Calculated properties

[HSE06 on r2SCAN geometries] amorphous In-Ga oxide (In:Ga = 3:1), O atom (bonded to 1 In and 2 Ga at 1.83 to 2.22 Å), defect-free, quenched sample 1 (remark: such values missed their lab check; a learned potential made the glass): quadrupole coupling C_Q of ¹⁷O = 6.49 MHz
[r²SCAN] amorphous InGaZnO4 generated with a cooling rate of 270 K/ps, O atom (bonded to 3 In and 1 Zn; to 4 In and 1 Zn without the defect; 3.42 Å from the defect) at interstitial H (charge -1; as a hydroxyl; nearest metals Zn at 2.4 Å, Zn at 2.5 Å, In at 2.7 Å, In at 2.8 Å and Ga at 3.2 Å) (remark: such values missed their lab check; a learned potential made the glass; metals trap two of the electrons, and in HSE06 such forms are almost never as stable as charge +1): quadrupole coupling C_Q of ¹⁷O = 4.28 MHz, field-gradient asymmetry η = 0.09
[HSE06 on r2SCAN geometries] amorphous In-Ga-Zn-O (In:Ga:Zn = 1:2:1), O atom (bonded to 2 In, 1 Ga and 1 Zn; to 1 In, 1 Ga and 1 Zn without the defect; 2.42 Å from the defect) at an O vacancy holding two H (charge +2; as one H on metal and a hydroxyl; the missing O was bonded to 1 In, 2 Ga and 1 Zn; nearest metals Zn at 1.8 Å, In at 2.0 Å, Ga at 2.4 Å, Ga at 2.8 Å and Ga at 3.2 Å) (remark: such values missed their lab check; a learned potential made the glass; includes a lasting rearrangement of the glass): quadrupole coupling C_Q of ¹⁷O = -2.72 MHz
[r2SCAN with semicore states] a-In-Ga-O (cation ratio In:Ga = 1:5), O atom (bonded to 3 Ga at 1.81 to 2.04 Å), defect-free, quenched sample 2 (remark: such values missed their lab check; a learned potential made the glass): quadrupole coupling C_Q of ¹⁷O = 4.82 MHz